Simulation summary

Cu2CdGeTe2S2 (Fmm2, #42), (012) surface by r2SCAN+rVV10 (remark: may be polar) -> surface energy 0.51 J/m²
V5SiC2 (I4/mcm, #140), (100) surface by DFT-r2SCAN -> surface energy 3.00 J/m²
Ti8CN4 (P-4m2, #115) by DFT-PBEsol -> bulk modulus 217 GPa
ZrNi4Ge2 (P42/mnm), (101) surface, no spin by DFT-r2SCAN -> surface energy 2.03 J/m²
Sc4SnS2 (Cmcm, #63) by r2SCAN+rVV10 -> net magnetic moment 0.00 μB per atom
Sr2BiVO6 (Cmc2_1, #36) by HSE06 (on a learned potential's structures, which DFT didn't relax again where its forces were small, with any size correction from that potential's own relaxations, and in HSE06's lattice) -> migration barrier for interstitial Cu along the easiest path, by HSE06 0.216 eV
NaPt4S8 (R-3m, #166) by r2SCAN+rVV10 -> volume 21.5 Å³ per atom
As2Te3 (P21/m) by HSE06+D3 -> net magnetic moment 0.00 μB per atom
CaAl4 (I4/mmm, #139) by DFT-PBEsol -> volume 20.7 Å³ per atom
PrRhAl (Pnma), (112) surface by DFT-r2SCAN -> work function 3.44 eV
Dy2MgSe4 spinel by DFT-HSE06 (remark: 4f levels left out) -> calculated band gap 2.11 eV
Ti3InC2 MAX phase, Bi in dilute solid solution by DFT-r2SCAN -> heat of solution of Bi -0.54 eV, heat of solution of Bi at saturation -0.33 eV, change of volume by one atom of Bi 1.3 Å³
TlAsO2 (Cc, #9) by DFT-r2SCAN -> holes' distance to the next band at their edge 0.57 eV
BaPt5 (P6/mmm, #191), (10-10) surface by DFT-r2SCAN -> work function 3.00 eV
Nb4NiSn2 (I4/mcm, #140) by DFT-r2SCAN -> volume 19.3 Å³ per atom
ThCo3Si2 (P6/mmm, #191) by DFT-r2SCAN (remark: the magnetic order is undecided) -> largest atomic moment 0.39 μB, magnetisation 0.00 T, size of the spin polarisation at Fermi level 0.00 %, lead of parallel spins over the best other order -2 meV per magnetic atom
Bi2(SeO3)2(SeO4) (C2/c, #15), (110) surface by DFT-r2SCAN -> surface energy 0.30 J/m²
AuInSe2 (I-42m, #121), neutral indium monovacancy (V_In), In-rich by DFT-r2SCAN -> formation energy 4.00 eV
Zr8C3N2 (C2/m, #12) by the RPA on formation and cohesion (on r2SCAN's orbitals) -> cohesive energy by the RPA 7.14 eV per atom
SrRh4Bi12 (Im-3, #204), (310) surface by r2SCAN+rVV10 -> surface energy 0.86 J/m²
Hg2ZnS3 (Cmc21) by G0W0 with spin-orbit coupling -> calculated band gap 1.25 eV
Pt3Sb2 (Ibam, #72) by r2SCAN+rVV10 -> formation energy -0.37 eV per atom
TaV2C (Cmcm), (010) surface by DFT-r2SCAN -> surface energy 2.82 J/m²
HfZr4N4 (I4/m, #87), (001) surface by DFT-r2SCAN -> work function 2.73 eV
Mg2CdS3 (Fdd2, #43) by DFT-r2SCAN -> depth of the self-trapped hole's level 1.22 eV, hole self-trapping energy 0.05 eV
CaTi2O5 (Pmmn, #59) by DFT-r2SCAN -> volume 12.8 Å³ per atom
Ta2WSn (P4_2/mmc, #131), (102) surface by DFT-r2SCAN -> surface energy 2.57 J/m²
Ti3Zn2N (P4_132, #213) by DFT-r2SCAN -> net magnetic moment 0.38 μB per atom
SrNi4P3 (P4/mmm, #123) by DFT-r2SCAN -> bulk modulus 111 GPa
NaGe2VO6 (C2/c) by r2SCAN+U -> formation energy -2.14 eV per atom
SrGa2As2 (P2/m), (210) surface by DFT-r2SCAN -> adsorption energy of whole CH4 in r2SCAN -0.17 eV
Ge3As2Te6 (R-3m, #166) by DFT-HSE06 -> calculated band gap 0.41 eV